Simulation summary

GdBiCu$_{2}$O$_{2}$Se$_{2}$ (space group P4mm, no. 99) by r2SCAN meta-GGA -> absolute value of the spin moment μ$_{S}$ at the Gd site (SOC included) 6.83 Bohr magnetons
W$_{3}$MnB$_{4}$ (space group Pmm2, no. 25) by r2SCAN meta-GGA -> absolute value of the spin moment μ$_{S}$ at the Mn site (SOC included) 2.51 Bohr magnetons, total spin moment (SOC included) 2.64 μB per formula unit